First-principles data

PBEsol predicts that a (101̄0)-cut slab of cadmium telluride (CdTe) (thickness ≈ 12 Å, Se substituted for the outermost Te) has an electron affinity χ of 4.55 eV.
LDA gives a 2D form of AsSbCl₃I₃ (P3) (2L) (remark: doubtful) an electron affinity χ of 4.62 eV.
HSEsol predicts that the (112̄0) facet of KNaI₂ (R3̄m) (d_slab = 9.4 Å) has an electron affinity χ of 1.89 eV.
optB88-vdW predicts that a 2D form of PbSnO₂Cl₂ (Pc) (layer number N = 1) has an electron affinity χ of 5.07 eV.